Simulation summary

Ir2ZnSi (space group Fm-3m), 193Ir Mössbauer spectrum by DFT-r2SCAN -> Ir isomer shift relative to Ir metal -1.09 mm/s, Mössbauer quadrupole splitting of iridium 0.00 mm/s
CuAl3Se5 (space group P1) by DFT-r2SCAN -> density of states effective mass for electrons 0.21 m_0, effective DOS N_c (T = 300 K) 2.4e+18 per cm³, gap to the next-higher conduction band 1.46 eV, hole eff. mass 2.0 m_0, hole density-of-states effective mass 3.6 m_0, effective DOS N_v (T = 300 K) 1.7e+20 per cm³
Ba2CuSi2O7 (space group C2/c) by DFT-r2SCAN -> m_e* 20.00 m_0
NaBaAgGeS4 (space group I-4) by DFT-r2SCAN -> calculated direct band gap 2.02 eV